Computed values

crystal, system, theory, remark, 0 K thermochemical limit for the reaction [eV]
gas-phase dissociative electron attachment e⁻ + ZnMe(OAc) → ZnMe + OAc⁻, -, PBE0-D3(BJ)//ωB97X-D3(BJ), not checked against measurements, 1.30
electron-impact ion-pair formation from gas-phase InH3(PH3) producing InH3⁻ and PH3⁺, -, PBE0-D3(BJ)//ωB97X-D3(BJ), not checked against measurements, 9.57
the gas-phase dissociative electron attachment e⁻ + tmeda → CH2NMe2⁻ + CH2NMe2, parent molecule: tetramethylethylenediamine, B2GP-PLYP-D3(BJ)//ωB97X-D3(BJ), not checked against measurements, 3.26
gas-phase dissociative ionization e⁻ + NbEtF4 → NbEtF3⁺ + F + 2 e⁻, -, B2GP-PLYP-D3(BJ)//ωB97X-D3(BJ), not checked against measurements, 12.66
electron-attachment-induced cleavage of vapor-phase SO3 into neutral SO2 and the atomic oxygen anion, -, ωB97M-V//ωB97X-D3(BJ), not checked against measurements, 1.96
gas-phase dissociative electron attachment e⁻ + AlEtCl2 → AlCl2⁻ + C2H5, -, r2SCAN-D4//ωB97X-D3(BJ), not checked against measurements, 0.94
the gas-phase dissociative ionization e⁻ + Pb(OH) → Pb + OH⁺ + 2 e⁻, -, CCSD(T)//ωB97X-D3(BJ), not checked against measurements; an atom's spin-orbit lowering may be too small, 15.79
the gas-phase dissociative ionization e⁻ + La(OMe)2 → La(OMe)⁺ + OCH3 + 2 e⁻, -, B2GP-PLYP-D3(BJ)//ωB97X-D3(BJ), not checked against measurements, 10.03
the gas-phase dissociative ionization e⁻ + GaCl2(NH2) → GaCl2⁺ + NH2 + 2 e⁻, -, CCSD(T)//ωB97X-D3(BJ), not checked against measurements, 11.90
reaction Mo(C2H4)(CO)3(g) + e⁻ → Mo(CO)3⁺(g) + C2H4(g) + 2e⁻, -, ωB97M-V//ωB97X-D3(BJ), not checked against measurements; far from the other functionals, 8.96
the gas-phase dissociative electron attachment e⁻ + ZrOBr → ZrBr⁻ + O, -, r2SCAN-D4//ωB97X-D3(BJ), not checked against measurements, 6.89
electron-induced loss of a singly charged chlorine cation from gas-phase RuHCl2 leaving neutral RuHCl and 2 free electrons, -, B2GP-PLYP-D3(BJ)//ωB97X-D3(BJ), not checked against measurements; a ground state's spin is unsure, 16.73
electron-induced loss of a singly charged fluorine cation from gas-phase MoOF leaving neutral MoO and 2 free electrons, -, B2GP-PLYP-D3(BJ)//ωB97X-D3(BJ), not checked against measurements, 23.42
the gas-phase dissociative electron attachment e⁻ + InMe(NMe3) → In(NMe3)⁻ + CH3, -, PBE0-D3(BJ)//ωB97X-D3(BJ), not checked against measurements, 2.05
gas-phase dissociative electron attachment e⁻ + Sn(OH)(Me-amd) → Sn(Me-amd)⁻ (rearranged) + OH, "Me-amd: N,N'-dimethylacetamidinato", PBE0-D3(BJ)//ωB97X-D3(BJ), not checked against measurements; a ground state's spin is unsure, 3.66
the gas-phase dissociative ionization e⁻ + SnMeI2 → SnI2 + CH3⁺ + 2 e⁻, -, ωB97M-V//ωB97X-D3(BJ), not checked against measurements, 10.88